We ran hybrid DFT (HSE06) on V$_{\mathrm{Ga}}$ in zinc-blende GaSb (ground-state configuration in each charge state) (remark: not checked against measurements) and found that its isotropic principal value of the elastic dipole (positive if it expands the crystal) (charge -3, Fermi level at the valence band top) is -6.9 eV. When Pd on In's site in zinc-blende InP in F-43m (in its lowest form at each charge) is calculated with DD-r2SCAN (remark: the spin is unsure), the isotropic principal value of the elastic dipole (positive if it expands the crystal) (charge 0) is -5.3 eV. When Mn on Zn's site in zinc-blende ZnS in F-43m (in its lowest form at each charge) is calculated with hybrid DFT (HSE06) (remark: not checked against measurements), the isotropic principal value of the elastic dipole (positive if it expands the crystal) (charge 0) is 2.2 eV. We ran DFT-PBEsol on Y$_{\mathrm{Nb}}$ in Nb in Im$\bar{3}$m (remark: this method missed its lab check) and found that its isotropic principal value of the elastic dipole (positive if it expands the crystal) is 9.6 eV. When Zn$_{\mathrm{Zr}}$ in rock-salt ZrN in Fm$\bar{3}$m is calculated with DFT (r2SCAN) (remark: not checked against measurements), the isotropic principal value of the elastic dipole (positive if it expands the crystal) is -4.2 eV. When Hg on Ga's site in zinc-blende GaP in F-43m (in its lowest form at each charge) is calculated with DFT (r2SCAN) (remark: not checked against measurements), the isotropic principal value of the elastic dipole (positive if it expands the crystal) (charge -1, Fermi level at the valence band top) is 4.5 eV. When Fe$_{\mathrm{Ta}}$ in rock-salt TaC in Fm$\bar{3}$m is calculated with RPBE (remark: not checked against measurements), the isotropic principal value of the elastic dipole (positive if it expands the crystal) is -3.7 eV. We ran DD-r2SCAN on Na$_{\mathrm{Cd}}$ in cubic CdTe (ground-state configuration in each charge state) (remark: not checked against measurements) and found that its isotropic principal value of the elastic dipole (positive if it expands the crystal) (charge -1, Fermi level at the valence band top) is 1.9 eV. When C$_{\mathrm{i}}$ in Au in Fm$\bar{3}$m (at the lowest point of the migration energy curve) is calculated with DFT (r2SCAN) (remark: the same calculation in PBEsol missed its lab check), the isotropic principal value of the elastic dipole (positive if it expands the crystal) is 13.0 eV. When Pt on Si's site in 3C-SiC in F-43m (in its lowest form at each charge) is calculated with DD-r2SCAN (remark: the spin is unsure; not checked against measurements), the isotropic principal value of the elastic dipole (positive if it expands the crystal) (charge -1, Fermi level at the valence band top) is 11.3 eV. When Ga on As's site in zinc-blende GaAs in F-43m (in its lowest form at each charge) is calculated with hybrid DFT (HSE06), the isotropic principal value of the elastic dipole (positive if it expands the crystal) (charge -2, Fermi level at the valence band top) is 3.1 eV.